DFT results

## ordered In₀.₅Ga₀.₅F₃ (112̄0) (R3̄), 12.9 Å thin film
LDA results
ionization energy: 9.96 eV

## HfVS2Se2 (Cm)
r2SCAN+D3(BJ) results
net moment: 0.18 μB/atom

## Pb₇STe₆ (C2/m), neutral vacancy on the Pb sublattice (V_Pb) (site 3 of 4), 42-site supercell, all Δμ = 0 relative to the elemental phases
HSE06 results
remark: doubtful: it includes the strain energy of another functional's geometry
defect formation energy: 2.30 eV

## ZrS (P4/nmm), Mg substituting for Zr, 25% Mg
r2SCAN results
density of states within about 0.4 eV of the Fermi level: 0.284 states/eV per atom

## RuLi₄H₆ (R3̄c), neutral vacancy on the Li sublattice (V_Li) (6-fold site), supercell of 44 atoms
HSE06 results
calculated widest gap near the Fermi level: 2.015 eV
calculated gap between filled and empty levels: 0.646 eV
net spin moment of the cell: 1 μB
largest spin moment on one atom: 0.287 μB

## Ti2GaN (P63/mmc), In substituting for Ti, 1 in 16
N12 results
density of states within about 0.4 eV of the Fermi level: 0.475 states/eV per atom

## ZnNiRh₄ (010) (C2/m), 3.9 Å thin film
LDA results
work function: 4.50 eV

## GaHf₂N (R3̄m)
optB88-vdW results
density of states within about 0.4 eV of the Fermi level: 0.350 states/eV per atom

## barium zincate (BaZnO₂) (Pnma), (100) facet, 14.9 Å thin film
HISS+SOC results
calculated band gap: 2.75 eV

## Mg3Ga2SnO8 (Cm), neutral O vacancy (site 2 of 8), 28-atom cell
DD-r2SCANH results
calculated widest gap near the Fermi level: 3.203 eV
calculated gap between filled and empty levels: 3.203 eV

## Cd₅PbS₃Te₃ (Cm), neutral Pb-on-Cd antisite defect (Pb_Cd) (site 4 of 5), 36-site supercell, all Δμ = 0 relative to the elemental phases
optPBE-vdW results
remark: doubtful: it includes the strain energy of another functional's geometry
defect formation energy: 0.60 eV

## Cu₁₂Sr (C2/m)
HSE06 results
density of states within about 0.4 eV of the Fermi level: 0.250 states/eV per atom

## Ni₃PtSi₄ (P2₁/m)
r2SCAN results
density of states within about 0.4 eV of the Fermi level: 0.271 states/eV per atom

## ordered In₀.₈Al₀.₂N (I4̄m2), C incorporated on the N sublattice (C_N) (site 3 of 3), site fraction 1/25
r2SCAN results
lattice constant a: 3.436 Å
lattice constant c: 24.57 Å
mean distance from the doped site to its 4 nearest neighbours: 2.115 Å
change in volume per atom: 0.582 %

## Cu₄Ni, slab model of the (110) surface, thickness ≈ 8 Å, indexed as {210} in the underlying cubic cell, Co substituted for the outermost Cu
r2SCAN results
density of states within about 0.2 eV of the Fermi level: 0.662 states/eV per atom
spin polarisation near the Fermi level: -44.97 %
largest spin moment on one atom: 2.103 μB

## FeYF₆, 2D slab
HSE12 results
calculated widest gap near the Fermi level: 6.082 eV
calculated gap between filled and empty levels: 6.082 eV
largest spin moment on one atom: 4.399 μB

## Al₃Mn, slab model of the (100) surface, ca. 9 Å thick, outermost aluminum exchanged for gallium
HISS results
remark: doubtful
work function: 4.01 eV

## FeSrO₆I (P312), Te incorporated on the I sublattice (Te_I), site fraction 1/6
PBEsol+DMFT results
remark: not the ground state
largest lasting moment of a d shell in the paramagnet: 4.704 μB
largest instantaneous moment of a d shell: 4.731 μB

## AlMo₂C (112̄0) (R3m), 7.5 Å thin film
LDA results
density of states within about 0.2 eV of the Fermi level: 0.735 states/eV per atom

## manganese disilicide (MnSi₂), slab model of the (001) surface, ca. 15 Å thick, outermost silicon exchanged for tin
PBEsol results
mean distance to the nearest neighbour: 2.457 Å
height between the outermost atoms: 14.68 Å
distance from a replaced site to the nearest atom of the rest of the film: 2.917 Å

## Mg₆SrGe₂ (P4/mmm), Zn incorporated on the Ge sublattice (Zn_Ge), site fraction 1/8
HSE06 results
density of states within about 0.4 eV of the Fermi level: 0.283 states/eV per atom

## rhodium triphosphide (RhP₃) (Im3̄), neutral P-on-Rh antisite defect (P_Rh), 32-atom simulation cell, Rh-rich chemical potentials
PBEsol results
defect formation energy: 4.59 eV

## Cu₃NiPt₂ (C2/m)
SevenNet-l3i5 (machine-learned potential) results
energy of formation: -0.11 eV/atom

## Al₉Pd₂Sr₃ (Immm)
HSE06 results
density of states within about 0.4 eV of the Fermi level: 0.322 states/eV per atom

## Pd₈Si (I4/mmm)
r2SCAN results
lattice constant a: 8.194 Å
lattice constant c: 3.914 Å
density: 11.11 g/cm³
mean distance to the nearest neighbour: 2.674 Å
mean distance from Pd to its 12 nearest neighbours: 2.749 Å

## CaLa2Se4 (P2/m), neutral La vacancy (site 2 of 2), 28-atom cell, from the pure elements
PBEsol+D3(BJ) results
remark: doubtful: it includes the strain energy of another functional's geometry
defect formation energy: 8.48 eV

## ZnNi₃Sc₂ (101̄0) (P6₃/mmc), 12.9 Å thin film
MGGAC results
work function: 3.56 eV

## Cd₆Te₅Se (I222)
MACE-MPA-0 (machine-learned potential) results
bulk modulus: 42 GPa

## Al₄PtNiCo₄Ir₂Ti₄ (I4̄2m)
N12 results
spin polarisation near the Fermi level: 12.12 %
largest spin moment on one atom: 0.781 μB
energy of mixing from Ti2IrCo2PtAl2 and Ti2IrCo2NiAl2 in the P-4m2 structure: 1.338 meV/atom

## La3CoSn (Pm-3m), Cu substituting for Co, 1 in 8
PBEsol results
remark: doubtful
substitution energy: 1.35 eV

## MoNbTaP₃ (Cm)
PBEsol results
energy of formation: -0.95 eV/atom

## CdZn7SeTe7 (Pm)
HSE06 results
calculated widest gap near the Fermi level: 1.719 eV
calculated gap between filled and empty levels: 1.719 eV